## cubic diamond (C), V_C–Mg_C, charge +1, spin 3/2, about C2h symmetry, nucleus: C with 3 C at 1.48 to 1.52 Å and 1 Mg at 2.10 Å, 2.79 Å from the atom with the most spin, mean of 4 alike
HSE results
remark: a state with opposed spins is lower; the ground state is unsure
¹³C isotropic hyperfine parameter a_iso: 31.4 MHz
dipolar ¹³C hyperfine coupling constant T (A∥ = a_iso + 2T): 11.3 MHz
site spin magnetisation (Voronoi-cell integration): 0.295 electrons
site-projected net spin of s character (PAW sphere): 0.019 electrons
p contribution to the site's PAW-sphere spin magnetisation: 0.181 electrons

## 4H-SiC (space group P6₃mc), O_C–Mg_Si, 4H polytype, charge +1, spin 1/2, on the hexagonal site of C and the quasi-cubic site of Si, about C1 symmetry, nucleus: C with 4 Si at 1.88 to 1.90 Å, 2.89 Å from the atom with the most spin, the lower in isotropic coupling's size of 2 such
r2SCAN on HSE06 geometries results
remark: in a test radical the isotropic part was over 25% off the all-electron value
¹³C isotropic hyperfine parameter a_iso: 15.7 MHz
dipolar ¹³C hyperfine coupling constant T (A∥ = a_iso + 2T): 6.68 MHz